Simulation summary

TiSiC2 in P-4m2, As dopant on a C site (AsC), 1/16 substitution | r2SCAN | theoretical widest gap near the Fermi level 0.749 eV | theoretical gap between filled and empty levels 0.000 eV